Simulation summary

monolayer of MoS2, then modified (S replaced by F: 1.4 per nm²), recoil ejection of MoF from the surface, kick along the outward normal to the group MoF as a whole with ligands that it shared with its neighbours, which has 5 Mo-S and 2 F-Mo bonds to the surface and whose Mo lies 1.58 Å below the highest atom, 1.40 nm² cell at 0 K, one trajectory after a recoil of 15.72 eV
functional: r2SCAN molecular dynamics
F_restoring on MoF at t = 109.09 fs: 1.86 eV/Å
F_restoring on MoF at t = 132.84 fs: 1.69 eV/Å
F_restoring on MoF at t = 158.99 fs: 1.64 eV/Å
F_restoring on MoF at t = 191.4 fs: 1.00 eV/Å
F_restoring on MoF at t = 230.63 fs: 0.68 eV/Å
F_restoring on MoF at t = 282.94 fs: 0.22 eV/Å